First-principles data

crystal  space group  system  functional  remark  single-spin-channel residual resistivity ρ_0 (spin parallel to the initial magnetisation) [μΩ·cm]  ρ_0↓ (↓ = spin antiparallel to the starting moments) [μΩ·cm]
Co  P63/mmc, no. 194  Si randomly substituted for Co, defect-to-lattice-site ratio 12.0:100, initial spin moments aligned parallel, no thermal displacements, directional average  r2SCAN + Kubo-Greenwood on PBEsol geometries  not checked against measurements; this functional tends to overestimate metals' moments  68  280